First-principles data

[DLPNO-CCSD(T)/CBS//B3LYP-D4 plus ωB97M-V/SMD solvation] Si–O bond cleavage in Si(OH)2F-OSiH3 (a cluster model of SiO2) by NH3 in aqueous solution, 3 added explicit waters, c(etchant) = 1 mol/L, along the associative path (remark: this method missed its lab check): Gibbs energy of the reactant complex relative to the separated reactants (25 °C) = 18.1 kJ/mol, Gibbs energy of the first transition state relative to the separated reactants (Si-N forms, 25 °C) = 43.4 kJ/mol, Gibbs energy of the first intermediate relative to the separated reactants (adduct, 25 °C) = 22.2 kJ/mol, Gibbs energy of the second transition state relative to the separated reactants (Si-O forms, 25 °C) = 66.7 kJ/mol, Gibbs energy of the second intermediate relative to the separated reactants (adduct, 25 °C) = 67.8 kJ/mol, Gibbs energy of the third transition state relative to the separated reactants (3 H transfers, 25 °C) = 110.3 kJ/mol
[DLPNO-CCSD(T)/CBS//B3LYP-D4 plus ωB97M-V/SMD solvation] Si–N bond cleavage in SiH3–NHSiH3 (cluster model of H-rich nitride or polysilazane) by HF in aqueous solution, 3 added explicit waters, c(etchant) = 1 mol/L, along the associative path (remark: this method missed its lab check): Gibbs energy of the reactant complex relative to the separated reactants (25 °C) = 32.8 kJ/mol, Gibbs energy of the first transition state relative to the separated reactants (Si-F forms, 25 °C) = 64.0 kJ/mol, Gibbs energy of the intermediate relative to the separated reactants (adduct, 25 °C) = -15.5 kJ/mol, Gibbs energy of the second transition state relative to the separated reactants (Si-N breaks, 25 °C) = -3.2 kJ/mol, Gibbs energy of the product complex relative to the separated reactants (25 °C) = -11.2 kJ/mol
[LC-ωPBE-D3(BJ)/SMD//B3LYP-D4] aqueous cleavage of the Si-O bond of SiH-O at a corner of the cage Si4O6, whose other corners bear H (a cluster model of hydrogen silsesquioxane) by water (helped by H3PO4), 3 added explicit waters, c(etchant) = 1 mol/L, along the associative path (remark: this method missed its lab check): Gibbs energy of the reactant complex relative to the separated reactants (25 °C) = 27.6 kJ/mol, Gibbs energy of the first transition state relative to the separated reactants (Si-O forms, 25 °C) = 33.8 kJ/mol, Gibbs energy of the first intermediate relative to the separated reactants (adduct, 25 °C) = 20.8 kJ/mol, Gibbs energy of the second transition state relative to the separated reactants (Si-O forms, 25 °C) = 49.0 kJ/mol, Gibbs energy of the second intermediate relative to the separated reactants (adduct, 25 °C) = 39.4 kJ/mol, Gibbs energy of the third transition state relative to the separated reactants (Si-O breaks, 25 °C) = 54.2 kJ/mol
[PBE0-D3(BJ)/SMD//B3LYP-D4] Si–O bond-breaking reaction of water with SiF3-OSiH3 (a cluster mimicking SiO2) promoted by aqueous ethane-1,2-diamine, 3 added explicit waters, c(etchant) = 1 mol/L, along the associative path (remark: this method missed its lab check): Gibbs energy of the reactant complex relative to the separated reactants (25 °C) = 31.7 kJ/mol, Gibbs energy of the first intermediate relative to the separated reactants (adduct, 25 °C) = -50.9 kJ/mol, Gibbs energy of the second transition state relative to the separated reactants (Si-O forms and H transfer, 25 °C) = -5.5 kJ/mol, Gibbs energy of the second intermediate relative to the separated reactants (adduct, 25 °C) = -37.6 kJ/mol, Gibbs energy of the third transition state relative to the separated reactants (Si-O breaks and H transfer, 25 °C) = -5.1 kJ/mol, Gibbs energy of the product complex relative to the separated reactants (25 °C) = -49.9 kJ/mol